{"formula": "Sn₂Ag₂La", "sg": "I4/mmm", "xc": "HSE06 hybrid DFT", "density of electronic states g(E) within roughly 0.4 eV on either side of the Fermi level [states/eV per atom]": 0.227}